Q: What does DFT-r2SCAN give for trigonal Zr$_{2}$RhTe$_{6}$ (space group P-3m1)?
A: The theoretical density is 6.54 g cm⁻³, the decomposition energy ΔE$_{d}$ (compound minus competing phases) is 21 meV per atom, the crystal binding energy relative to isolated atoms is 4.23 eV atom⁻¹ and the DOS at E$_{F}$ is 0.34 per eV per atom.